interface model 3 of SiO2 on Si(001), Si dangling bond (backed by three Si, a centre of the Pb family) with B in place of the Si near the interface, in the silicon, 0.9 Å away from interface 1 by r2SCAN (remark: one site in one model; shallow levels aren't counted) -> stable defect charge state q from VBM to CBM of Si 0.00 e